First-principles data

GdYCu2O4 [P-3m1] by DFT (r2SCAN) -> average on-site plus induced spin moment μs per Gd 7 Bohr magnetons
CuScTe2 [No. 113] by r2SCAN+rVV10 -> Sc quadrupolar coupling magnitude 10.4 MHz, highest Sc NQR frequency 2.21 MHz, principal EFG component Vzz at the Te site 10.9 ×10²¹ V/m², asymmetry parameter of the electric field gradient at Te 0.97
LiAg3O2 [No. 72] by DFT (r2SCAN) -> density of states effective mass for electrons 1.1 m_e, conduction band effective density of states Nc at 300 K 3.1e+19 per cm³, gap to the next-higher conduction band 0.60 eV, hole effective mass mh* 0.71 m_e, hole density-of-states effective mass 0.91 m_e, 300 K effective density of valence-band states NV 2.2e+19 per cm³
Ti2AgAu [No. 99] by DFT (r2SCAN) -> CIELAB lightness L* 82, a* (CIELAB colour) -3, CIELAB b* 11, colour coordinate C* (CIELAB) 11
SrCo3(P2O7)2 [No. 14] by r2SCAN+U -> mean net atomic charge of Sr from Bader analysis 1.72 e, mean net atomic charge of Co from Bader analysis 1.49 e, mean net atomic charge of P from Bader analysis 3.88 e, mean net atomic charge of O from Bader analysis -1.55 e
La2SnBi6 [C2/m] by r2SCAN+rVV10 -> smallest bismuth–bismuth separation d_min 3.01 Å, nearest-neighbour La–Sn distance 3.32 Å
UO2(H3PO2)(H2PO2)2 [No. 19] by DFT (r2SCAN) -> theoretical band gap Eg 2.69 eV
HfRh3Zn2 [No. 164] by DFT (r2SCAN) -> interband part of Im ε(ω) at a photon energy of 0.5 eV 32, interband part of Im ε(ω) at a photon energy of 0.75 eV 32, interband part of Im ε(ω) at a photon energy of 1 eV 31, interband part of Im ε(ω) at a photon energy of 1.25 eV 28, interband part of Im ε(ω) at a photon energy of 1.5 eV 24, interband part of Im ε(ω) at a photon energy of 2 eV 20